First-principles data

compound & symmetry & functional & remark & heat of formation [eV/atom] \\
\hline
Sc2PdAg & Fm-3m & optB86b-vdW & doubtful: it includes the strain energy of another functional's geometry & -0.59 \\
Mg$_{2}$ZrPt$_{3}$ & P4/mmm, #123 & optB86b-vdW & doubtful: it includes the strain energy of another functional's geometry & -0.91 \\
Au3In2Sn & R32 & r2SCAN+SOC & - & -0.09 \\
ordered Sn$_{0.1}$Si$_{0.4}$Ge$_{0.5}$ & R3m, #160 & AM05 & doubtful: it includes the strain energy of another functional's geometry & 0.06 \\
BaVN$_{3}$ & Cmcm, #63 & PET-OMat-S (machine-learned potential) & - & -0.89 \\
Y$_{2}$Ru$_{3}$Ni & R$\bar{3}$m, #166 & DFT (r2SCAN) & - & -0.36 \\
CuGa$_{3}$P$_{2}$Se$_{2}$ & P$\bar{4}$m2, #115 & DFT (r2SCAN) & - & -0.54 \\
KLiO & F$\bar{4}$3m, #216 & DFT-PBEsol & - & -1.10 \\
HfZrMoN$_{2}$ & R3m, #160 & DFT-PBEsol & - & -1.27 \\
MnPbO3 & R-3 & vdW-DF2 & doubtful: it includes the strain energy of another functional's geometry & -1.82 \\
Cs$_{2}$KMoBr$_{3}$F$_{3}$ & Fmm2, #42 & DFT-PBEsol & - & -1.98 \\
CaZn2GaAl & I-4m2 & DFT-PBEsol & - & -0.33 \\
NbPtGa & F$\bar{4}$3m, #216 & PET-OMAD-S (machine-learned potential) & - & -0.57 \\
Zr2N & I41/amd & hybrid DFT (HSE06) & doubtful: it includes the strain energy of another functional's geometry & -1.34 \\
TiGe & P4/mmm, #123 & rev-vdW-DF2 & doubtful: it includes the strain energy of another functional's geometry & -0.03 \\
Sc2HfSe4 & Cmmm & DFT (r2SCAN) & - & -1.78 \\